With r²SCAN+U, we obtain for Mn1 O8 P2 Ti1 (R3) a mean atomic volume of 12.5 A^3/atom.
With r²SCAN+U+rVV10, we obtain for Cl2 I1 K1 Mn1 (P2_1/m) a mean atomic volume of 31.8 A^3/atom.
With r2SCAN, we obtain for In3 Mg3 Pt1 (P6_3/mmc) a mean atomic volume of 21.1 A^3/atom.
Calculations on Cs5 Np1 O5 (C2/m) with r²SCAN+U yield a mean atomic volume of 31.2 A^3/atom.